Calculated properties

r2SCAN ΔSCF on r2SCAN+rVV10 geometries predicts that a surface Ir atom (bonded to 9 Ir, and to Si of the adsorbate; 0.1 Å above the adsorbate-free surface's top heavy atom) beside reacted SiMe2Cl2 (split into C2H6ClSi (on Ir) and Cl (on Ir)) on clean Ir(111) (coverage 0.98 per nm²) (remark: its lab check passed, but had no case like this; other products may be lower) has an Ir 4f7/2 BE (vs. EF, one-point calibration to experiment) of 60.48 eV, a XPS chemical shift of Ir 4f7/2 from the substrate component of -0.33 eV, an Ir 4f7/2 initial-state shift vs. the substrate line of -0.54 eV and a ΔBE_final(Ir 4f7/2) vs. substrate peak of 0.21 eV.